1. MoCl5 adsorbed on the fluorinated m-ZrO2(-111) surface with a surface F density of 18.0 nm⁻², coverage 0.75 per nm², intact: r2SCAN+rVV10 (remark: the surface is metastable, as it has a lower form; a bond of the surface opens) shortest bond from adsorbate Cl to surface Zr 2.55 Å, shortest bond from adsorbate Mo to surface F 2.12 Å, largest change in Mo-Cl bond length on adsorption 0.407 Å
2. lone cadmium adatom on suspended monolayer graphene with a single C vacancy whose 3 bordering atoms are all nitrogen substitutionals, where it lands: r2SCAN+rVV10 Bader charge of Cd 0.64 e, Hirshfeld moment of Cd 0.81 μB, net spin moment 1 μB, shortest Cd-N distance 2.30 Å
3. InF3(01-12) facet, reaction InBr2* + F* + SiBr4(g) → InBr3* + SiFBr3(g) at a top In atom (originally bonded to 6 F), 1.17 nm² cell: HSE06-D3(BJ)//r2SCAN+rVV10 (remark: not checked against measurements; a state may be metastable) reaction energy of the ligand's uptake -0.57 eV
4. polar Pca2₁ phase of Hf0.5Zr0.5O2 with 6.25 cat.% Sc and compensating vacancies on 1.56% of O sites, (001) film at -3% biaxial strain, one quasi-random Hf15Zr15Sc2O63 cell: r2SCAN+rVV10 density 8.294 g/cm³, effective polar phonon frequency 331 cm-1
5. alpha-GaN, pair made of gallium-site scandium and a vacancy on the nitrogen sublattice, net spin 1 μB at charge 0 and 2 μB at charge -1: DD-r2SCAN (remark: the spin is unsure) transition level above valence band (0/-1) 3.29 eV, transition level below conduction band (0/-1) 0.40 eV
6. OH-terminated amorphous SiO2 (4.1 OH nm⁻²), O atom (in CH2O; bonded to C, and to Si of the surface) of reacted HCHO (inserted into a surface Si-O bond), coverage 0.69 per nm²: PBEsol ΔSCF on r2SCAN+rVV10 geometries (remark: its lab check passed, but had no case like this; one small patch, and a learned potential made the glass; the surface is metastable, as it has a lower form; other products may be lower) core-level O 1s binding energy (from the vacuum level of the adsorbate-free surface, calibrated to one measured line) 538.48 eV, core-level O 1s binding-energy shift (relative to the substrate's own line) 0.32 eV
7. the gas-phase dissociation MoF5Cl⁻ → MoF4Cl⁻ + F: ωB97M-V//ωB97X-D3(BJ) (remark: not checked against measurements) dissociation energy at 0 K 4.05 eV
8. GeSi3 (space group P-4m2), manganese interstitial, an ordered alloy: DFT-HSE06 (remark: a lower state may be missing; this method missed its lab check on levels) zero phonon line (electron capture at charge +2) 0.55 eV, relaxation energy (electron capture at charge +2) 0.05 eV, emission peak if radiative (electron capture at charge +2) 0.51 eV, emission width at 300 K (electron capture at charge +2) 0.11 eV